Computed values

crystal, symmetry, system, method, remark, result
GeSi2As3, C2/m, "N on the As site, 4i, frac. coords. 0.33 0 0.33, growth conditions minimizing the defect's E_form", r²SCAN+rVV10 with HSE06 band edges, -, formation energy for EF in the middle of the band gap 1.80 eV
scandium carbodiimide, R-3c, P on the N site, r²SCAN with HSE06 band edges, further charges may be stable, (4+/2+) CTL above the VBM 0.80 eV; (4+/2+) CTL below the CBM 3.86 eV; (1+/0) CTL above the VBM 1.55 eV; donor ionization energy (1+/0) 3.11 eV
monoclinic ZrO2, P21/c, Al on Zr's site next to Ga on Zr's site, DFT-HSE06, the host may rearrange around Al_Zr–Ga_Zr(+1), μ_spin(q = +1) 1 μB
nickel cobalt selenide NiCoSe4, P2/m, -, r²SCAN+rVV10, -, layer thickness z_max − z_min from atomic coordinates 2.69 Å; bulk interlayer spacing 4.99 Å; shortest interatomic distance between layers 3.10 Å
yttrium nickel boride YNi12B6, R-3m, dilute-limit Cu incorporation, DFT-r2SCAN, it replaces Ni, heat of solution ΔH_sol at the solubility limit 0.24 eV; volume change 1.3 Å³ per solute atom
germanium(IV) sulfide, I-42d, O on the S site, r²SCAN with HSE06 band edges, further charges may be stable, unpaired electron count at charge +1 1; unpaired electron count at charge 0 0.00
perovskite MnVO3, -, -, r²SCAN+U, -, magnetic moment 0.0 μB/atom
Zr0.743Ce0.257O2, Fm-3m, random alloy, DFT-HSE06, -, calculated Eg (with SOC) 3.54 eV